Computed values

r2SCAN meta-GGA gives orthorhombic Zr3NbN3 (Cmcm, orthorhombic) a plasma energy of 4.15 eV, an rms Fermi velocity ⟨v_F²⟩^(1/2) of 4.31 ×10⁵ m/s, an electrical resistivity times electron MFP of 13.8 ×10⁻¹⁶ Ω m², an ω_p,min of 3.98 eV, a maximum plasma frequency of 4.38 eV and a ρλ product along the best axis of 13.1 ×10⁻¹⁶ Ω m². r2SCAN meta-GGA predicts that orthorhombic CoZnSn (Pnma, orthorhombic) has a plasma energy of 3.04 eV, an rms Fermi velocity ⟨v_F²⟩^(1/2) of 3.27 ×10⁵ m/s, an electrical resistivity times electron MFP of 19.0 ×10⁻¹⁶ Ω m², an ω_p,min of 2.41 eV, a maximum plasma frequency of 3.96 eV and a ρλ product along the best axis of 11.2 ×10⁻¹⁶ Ω m². r2SCAN+rVV10 gives SiTeSe (C2/m) a plasma energy of 3.74 eV, an rms Fermi velocity ⟨v_F²⟩^(1/2) of 6.77 ×10⁵ m/s, an electrical resistivity times electron MFP of 30.8 ×10⁻¹⁶ Ω m², an ω_p,min of 0.41 eV, a maximum plasma frequency of 6.30 eV and a ρλ product along the best axis of 12.3 ×10⁻¹⁶ Ω m². r2SCAN meta-GGA gives Sr2RhAuAl4 (Amm2) a plasma energy of 3.79 eV, an rms Fermi velocity ⟨v_F²⟩^(1/2) of 5.43 ×10⁵ m/s, an electrical resistivity times electron MFP of 19.9 ×10⁻¹⁶ Ω m², an ω_p,min of 3.17 eV, a maximum plasma frequency of 4.44 eV and a ρλ product along the best axis of 15.4 ×10⁻¹⁶ Ω m².